DFT results

ZrCo3Ge2Si2 (#6)
functional: r2SCAN
Co-site bond distance averaged over the first neighbor shell: 2.480 angstrom

Ag7Cd (#69), in the Ag7In lattice
functional: r2SCAN
bulk elastic modulus: 93 GPa

ScHfBi (#129)
functional: PBEsol
density of states within about 0.2 eV of the Fermi energy: 0.842 states/eV per atom
Hill-averaged shear modulus GH: 29.64 GPa
Young's modulus (Voigt–Reuss–Hill average): 79.65 GPa
elastic stiffness coefficient c11: 102.0 GPa
elastic stiffness coefficient c12: 70.77 GPa
elastic stiffness coefficient c13: 68.24 GPa

ordered Sn0.75Ge0.25O2 (#47)
functional: mBJ
hole conductivity effective mass (directional harmonic mean): 1.996 m₀

Hf3Zr3PtSb2 (#189)
functional: PET-OMat-S (machine-learned potential)
heat of formation: -0.7 eV/atom

MgCdSeTe (R3m)
functional: AM05
average electron effective mass: 0.12 m₀

ordered Si0.5Ge0.5 (#95)
functional: RPA@r2SCAN
heat of formation: 0.0 eV/atom

Hf2ZrSn2Se10 (#164), (0001) plane strained biaxially by +1%
functional: LDA
theoretical smallest direct gap: 0.935 eV

CoNiAgCu (#25), under uniaxial strain of +1% in the [001] direction
functional: r2SCAN
total magnetic moment per atom: 0.6 μ_B/atom

Cr3Fe (#223)
functional: PBEsol
remark: doubtful
V/N: 11 Å³ per atom

ordered Ba0.25Sr0.25Ca0.5ZnGe (#12)
functional: LDA
heat of formation: -0.6 eV/atom

Cs2ScI5 (#123), under uniaxial strain of +1.5% in the [001] direction
functional: HSE06
theoretical Eg: 3.1 eV

C2H6Cl5SeTa (Cmc21), +2% biaxial strain in the (001) plane
functional: r2SCAN+D3(BJ)
remark: doubtful
average electron effective mass: 5.38 m₀

TiAu6Pb (C2/m)
functional: PET-OMAD-S (machine-learned potential)
remark: without LO-TO splitting
top zone-centre optical mode: 200 cm^-1

LaRhNiSnSb (#129)
functional: OFR2
theoretical Eg: 0.0 eV

Pu (Fddd), +3.6% biaxial strain in the (010) plane
functional: LDA+SOC
remark: doubtful: it relaxed to a cell whose proportions differ from the given one's by over 8%
theoretical Eg: 0.0 eV
expt.: unstrained Pu (γ, orthorhombic, Fddd): band gap = 0 eV (metallic, no gap)

ordered Sb2Se0.5Te2.5 (#44)
functional: r2SCAN
density of states within about 0.2 eV of the Fermi energy: 0.612 states/eV per atom

RbAu2PSe4 (#23), (001) plane strained biaxially by +2.25%
functional: HSE06
average electron effective mass: 0.36 m₀

SnTiPtSe6 (#163)
functional: MS-PBEl
remark: doubtful: it includes the strain energy of another functional's geometry
energy relative to the P312 ordering: -0.459 meV per atom

AgHoO2 (#166)
functional: LDA
remark: not the ground state
total magnetic moment per atom: 1.0 μ_B/atom

Sr2Ca2Sb2S (#139), [001]–[110] shear strain: +4.5%
functional: r2SCAN
hole conductivity effective mass (directional harmonic mean): 0.382 m₀
E(ε) − E(0): 4.162 meV per atom
stress in shear: 0.892 GPa

SnGeSe2 (Imma)
functional: r2SCAN
D_calc: 5.869 g/cc
average nearest-neighbor distance ⟨dNN⟩: 2.880 angstrom
lattice constant a: 8.229 angstrom
unit cell dimension b: 11.65 angstrom
unit-cell edge length c: 8.246 angstrom

GaBP2 (#115), in the GaBAs2 lattice
functional: PBEsol
Hill-averaged shear modulus GH: 67.21 GPa
Young's modulus (Voigt–Reuss–Hill average): 147.3 GPa
elastic stiffness coefficient c11: 150.5 GPa
elastic stiffness coefficient c12: 4.65 GPa
elastic stiffness coefficient c13: 21.18 GPa

Li2CdSiSe2Te2 (#42)
functional: HSE06
remark: doubtful
average electron effective mass: 0.26 m₀